First-principles data

Task: estimate the the study of adsorption in HSE06 (starting from r²SCAN's structures) result for the (0 0 1) BaRu₂B₂ surface (I4/mmm) (slab: large).
Answer: hybrid-DFT (HSE06) adsorption energy for *H -0.234 eV

Task: estimate the the study of adsorption in HSE06 (starting from r²SCAN's structures) result for the (121) surface of Zr2O (Pbcn).
Answer: hybrid-DFT (HSE06) adsorption energy for *H -1.32 eV

Q: What does the study of adsorption in HSE06 (starting from r²SCAN's structures) give for the (1 1 2) TiMo₃ surface (Immm)?
A: The hybrid-DFT (HSE06) adsorption energy for *H is -1.04 eV.

Task: estimate the the study of adsorption in HSE06 (starting from r²SCAN's structures) result for the (0 0 1) ScRh₃As surface (I4mm).
Answer: hybrid-DFT (HSE06) adsorption energy for *H -0.881 eV